DFT results

We ran HSE06, as a correction to r2SCAN+rVV10 on the (1 1 0) surface of Bi4 O7 (P-1, #2) and found that its ionisation energy by HSE06 is 5.27 eV and its electron affinity by HSE06 at the most stable face is 2.90 eV.
When the (0 0 1) surface of Nd1 Te4 Tl1 (P4/nbm, #125) is calculated with HSE06, as a correction to r2SCAN+rVV10 (remark: 4f levels left out), the ionisation energy by HSE06 is 3.80 eV and the electron affinity by HSE06 at the most stable face is 3.25 eV.
When the (10-14) surface of NiSn(BO3)2 (R-3) is calculated with HSE06, as a correction to r2SCAN+U+rVV10, the ionisation energy by HSE06 is 8.53 eV and the electron affinity by HSE06 at the most stable face is 3.40 eV.
When the (1 1 0) surface of chalcopyrite MgSnAs2 is calculated with HSE06, as a correction to r2SCAN+rVV10 (remark: about 0.3 eV less on a face of like energy), the ionisation energy by HSE06 is 5.48 eV and the electron affinity by HSE06 is 4.19 eV.
We ran HSE06, as a correction to r2SCAN+rVV10 on the (1 1 0) surface of Ga1 In3 Sb4 (P-43m, #215) and found that its ionisation energy by HSE06 is 4.79 eV and its electron affinity by HSE06 at the most stable face is 4.14 eV.
When the (1 1 0) surface of Cd1 Mg3 Se4 (P-43m, #215) is calculated with HSE06, as a correction to r2SCAN+rVV10, the ionisation energy by HSE06 is 6.77 eV and the electron affinity by HSE06 is 3.74 eV.
We ran HSE06, as a correction to r2SCAN+rVV10 on the (11-1) surface of ScO2 (C2/m) (remark: about 0.6 eV more on a face of like energy) and found that its ionisation energy by HSE06 is 7.13 eV and its electron affinity by HSE06 is 1.78 eV.
We ran HSE06, as a correction to r2SCAN+rVV10 on the (0 0 1) surface of Bi2 O1 S2 (P4/nmm, #129) and found that its ionisation energy by HSE06 is 5.66 eV and its electron affinity by HSE06 at the most stable face is 4.35 eV.